Simulation summary

formula, space group, functional, computed energy band gap [eV], experiment
As2SSe2, C2/m, MN12-SX, 1.30, "As2SSe2 (amorphous): optical gap = 1.62 eV (298 K, glass; edge at 15% transmission, 0.178 cm thick (absorption about 8 cm-1), optical transmission)"